First-principles data

orthorhombic tantala (Ta₂O₅) (Cmmm, orthorhombic) (+1.6% (010) biaxial strain) was studied in DFT-LDA, where its mean electronic relative permittivity equals 5.685 and its long-wavelength refractive index (mean over directions) equals 2.384. Experiment gives unstrained Ta2O5 (phase not stated) an electronic permittivity of 4.84 (refractive index squared) and a refractive index of 2.24 (single crystal, at 514.5 nm).
Within r2SCAN meta-GGA, Mg3SnSe4 (Cmmm) is found to have a density of 4.703 g/cm³, a mean distance to the nearest neighbour of 2.766 Å, a lattice constant a of 7.998 Å, a lattice constant b of 11.26 Å, a lattice constant c of 3.978 Å and a mean distance from the Mg site to its 6 nearest neighbours of 2.786 Å.
Within r2SCAN meta-GGA, rhombohedral ordered TiPtGe₀.₅Si₀.₅ (R3m, rhombohedral) (uniaxial [0001] strain of -0.75%) is found to have a lattice constant a of 4.186 Å, a lattice constant c of 20.33 Å, a density of 9.471 g/cm³, a mean distance to the nearest neighbour of 2.530 Å, a shortest distance from Si to its first shell of neighbours of 2.509 Å and a longest distance from Si to its first shell of neighbours of 2.546 Å.
Within HSE06+BSE, K3HCl2 (P-3m1) (+1.5% uniaxial strain along [11-20]) is found to have a binding energy of the lowest direct exciton of 1.641 eV, an energy of the lowest bright exciton of 3.607 eV and a refractive index at 589 nm with excitons of 1.792.